HSE06-D3(BJ)//r2SCAN+rVV10 predicts that the etch step (*Ge)2SiCl2 + Cl2(g) → (*Ge)SiCl3 + *GeCl (Cl2 breaking the Si-Ge back bond; once the site has reacted with 1 Cl2; Ge in place of two of the site's Si neighbours) on Cl-terminated Si(100)-(2×1), one Cl per dimer atom (cell area 1.18 nm²) (remark: not checked against measurements; includes the strain of a crowded layer) has a binding energy of the reactant on the surface before reaction (negative if bound) of -0.19 eV and a product energy with respect to the separated reactants of -2.46 eV.
RPBE//r2SCAN+rVV10 gives the reaction Mo(CO)6 → Mo(CO)5* + CO (neutral ligand's displacement) on alpha-cristobalite SiO$_2$ (101) surface, single silanol coverage 4.9 /nm² (surface supercell of 1.63 nm²) (remark: not checked against measurements) a pre-reaction adsorption energy, negative when bound of 0.31 eV, a reaction energy from separated reactants to separated products of 1.17 eV, an energy change from separated reactants to products still adsorbed on the surface of 1.30 eV and a desorption energy of the gaseous product of -0.12 eV.